[MACE-MPA-0 (machine-learned potential)] As2PSc4Se (P4/mmm): transverse wave speed cT in a polycrystalline solid = 3.726 km s⁻¹, Debye temperature from elastic constants = 451.7 K
[PET-OMAD-S (machine-learned potential)] Sc2Hf2BiAs (Imma): transverse wave speed cT in a polycrystalline solid = 1.786 km s⁻¹, Debye temperature from elastic constants = 215.2 K
[r2SCAN] NbNi2V5 (P-4m2): transverse wave speed cT in a polycrystalline solid = 3.627 km s⁻¹, Debye temperature from elastic constants = 511.3 K
[MACE-MPA-0 (machine-learned potential)] Ag4In4Te7Se (P1): transverse wave speed cT in a polycrystalline solid = 1.342 km s⁻¹, Debye temperature from elastic constants = 138.4 K
[PBEsol] IrRhCoAl3 (P4mm): transverse wave speed cT in a polycrystalline solid = 3.582 km s⁻¹, Debye temperature from elastic constants = 509.4 K
[PET-OMat-S (machine-learned potential)] Cu16Rh4Ta3Ti (P-43m): transverse wave speed cT in a polycrystalline solid = 2.550 km s⁻¹, Debye temperature from elastic constants = 362.7 K
[r2SCAN] Ca3HfTi2Ir3Ga3 (Imm2): transverse wave speed cT in a polycrystalline solid = 2.315 km s⁻¹, Debye temperature from elastic constants = 300.7 K
[PET-MAD-S 1.6 (machine-learned potential)] Ba4F4Na4SSe3 (I4mm): transverse wave speed cT in a polycrystalline solid = 2.263 km s⁻¹, Debye temperature from elastic constants = 260.0 K
[SevenNet-l3i5 (machine-learned potential)] Sr4AgAu3Bi4 (P-43m): transverse wave speed cT in a polycrystalline solid = 0.719 km s⁻¹, Debye temperature from elastic constants = 77.74 K
[MACE-MPA-0+D3(BJ) (machine-learned potential)] AgI3Li2 (Cmc21): transverse wave speed cT in a polycrystalline solid = 0.936 km s⁻¹, Debye temperature from elastic constants = 99.21 K
[MACE-MPA-0+D3(BJ) (machine-learned potential)] Br2I2K2Pt (Cmmm): transverse wave speed cT in a polycrystalline solid = 1.296 km s⁻¹, Debye temperature from elastic constants = 129.0 K
[PET-OMat-S (machine-learned potential)] Ca3PSb2 (P63): transverse wave speed cT in a polycrystalline solid = 2.297 km s⁻¹, Debye temperature from elastic constants = 245.4 K
[PET-OMat-S (machine-learned potential)] CoRu3Sn6Zr6 (P-6): transverse wave speed cT in a polycrystalline solid = 2.552 km s⁻¹, Debye temperature from elastic constants = 312.0 K
[PET-OMat-S (machine-learned potential)] CoMoRhTa (Fmmm): transverse wave speed cT in a polycrystalline solid = 2.300 km s⁻¹, Debye temperature from elastic constants = 317.0 K
[MACE-MPA-0+D3(BJ) (machine-learned potential)] Cd2Hg4S3Se3 (P1): transverse wave speed cT in a polycrystalline solid = 1.293 km s⁻¹, Debye temperature from elastic constants = 144.1 K
[PET-OMAD-S (machine-learned potential)] Mo5WGe6Si6 (Amm2): transverse wave speed cT in a polycrystalline solid = 4.162 km s⁻¹, Debye temperature from elastic constants = 566.7 K
[PBEsol] AgK4Li3Se4 (I-42m): transverse wave speed cT in a polycrystalline solid = 2.148 km s⁻¹, Debye temperature from elastic constants = 245.7 K
[PET-OMAD-S (machine-learned potential)] CuK2Na2PdS4 (Cm): transverse wave speed cT in a polycrystalline solid = 2.335 km s⁻¹, Debye temperature from elastic constants = 277.8 K
[MACE-MPA-0 (machine-learned potential)] Fe3Ga3HfIrRh2Ti2 (Cm): transverse wave speed cT in a polycrystalline solid = 2.827 km s⁻¹, Debye temperature from elastic constants = 391.2 K
[PET-OMat-S (machine-learned potential)] Co6CrGe3Mn2 (C2/m): transverse wave speed cT in a polycrystalline solid = 3.183 km s⁻¹, Debye temperature from elastic constants = 463.0 K
[MACE-MPA-0 (machine-learned potential)] Mo13Nb2Ta (P4/mmm): transverse wave speed cT in a polycrystalline solid = 3.198 km s⁻¹, Debye temperature from elastic constants = 423.2 K
[r2SCAN] HfMo2Si4Zr3 (Amm2): transverse wave speed cT in a polycrystalline solid = 3.885 km s⁻¹, Debye temperature from elastic constants = 498.8 K
[r2SCAN] Y2Sc2BiTe3 (Cmmm): transverse wave speed cT in a polycrystalline solid = 2.215 km s⁻¹, Debye temperature from elastic constants = 241.9 K
[PBEsol] MgCu2SiSSe3 (Cm): transverse wave speed cT in a polycrystalline solid = 2.371 km s⁻¹, Debye temperature from elastic constants = 288.7 K